Computed values

r2SCAN+rVV10 predicts that Hf3Rh4HgCd (#107) has an average volume per atom of 17.4 Å³/atom.
DFT-r2SCAN predicts that Pb8Zn3F22 (#7) has a ρ of 7.72 g/cc, a signed distance to the hull of all other phases (positive above) of 3 meV per atom and a cohesive energy (E_coh) of 3.97 eV/atom.
DFT-r2SCAN gives TaON (tantalum oxide nitride) (#4) a net magnetization of 0.00 μ_B/atom.
DFT-PBEsol gives the Zr3Si5/Si interface with 1/3 ML Zn in plane 1 and a doping concentration of 3 × 10²⁰ cm⁻³ a work of separation of 2.81 J/m² and a penetration of EF into the bands of the slab of 0.00 eV.